NiAs-type MgTe [P63/mmc], (10-11) surface / r2SCAN+rVV10 / surface formation energy: 0.57 J m⁻²
Re$_{3}$W [P4$_{2}$/mmc], (101) surface plane / r2SCAN / surface formation energy: 3.37 J m⁻²
Ca2Sc2O5 [Cmcm], (132) surface / r2SCAN / surface formation energy: 1.20 J m⁻²
tungsten monophosphide (WP) [I4$_{1}$md], (103) surface plane / r2SCAN / surface formation energy: 1.83 J m⁻²
RbBH4 [P42/nmc], (001) surface / r2SCAN / surface formation energy: 0.12 J m⁻²
B5C2N5 [P3m1], (11-22) surface / r2SCAN (remark: may be polar) / surface formation energy: 3.46 J m⁻²
RuSr$_{2}$O$_{5}$ [Pnma], (001) surface plane / r2SCAN / surface formation energy: 0.57 J m⁻²
YMn2Si2 [I4/mmm], (104) surface / r2SCAN / surface formation energy: 1.68 J m⁻²
ScZn$_{2}$LiS$_{4}$ [P3m1], (11$\bar{2}$0) surface plane / r2SCAN+rVV10 / surface formation energy: 0.88 J m⁻²
Li$_{3}$WO$_{5}$H [P$\bar{1}$], (100) surface plane / r2SCAN / surface formation energy: 0.46 J m⁻²
ErCrCoSi2 [Cmme], (310) surface / r2SCAN / surface formation energy: 1.76 J m⁻²
NiCoLa$_{11}$Sb$_{10}$Te [P1], (10$\bar{1}$) surface plane / r2SCAN / surface formation energy: 0.88 J m⁻²
post-aragonite calcium carbonate [Pmmn], (121) surface plane / r2SCAN (remark: perhaps lowered by a distortion) / surface formation energy: 0.29 J m⁻²; vs expt.: CaCO3 (R-3c): surface energy = 0.23 J/m² (single crystal, solid-vapour)
iron mononitride (FeN) [P6$_{3}$mc], (10$\bar{1}$0) surface plane / r2SCAN / surface formation energy: 1.57 J m⁻²
Ir$_{5}$Ta$_{4}$As$_{5}$ [I$\bar{4}$], (231) surface plane / PBEsol (remark: may be polar) / surface formation energy: 1.96 J m⁻²
NdNiSb [F-43m], (310) surface, no spin / r2SCAN / surface formation energy: 1.24 J m⁻²